Computed values

* Fe3Se2S4 (#14), element: Fe: r2SCAN+U+V (U and V by linear response) largest atomic magnetic moment from r²SCAN+U+V 0.00 Bohr magnetons
* CrCuF6 (#148), element: Cu: r2SCAN+U+V (U and V by linear response) largest atomic magnetic moment from r²SCAN+U+V 2.37 Bohr magnetons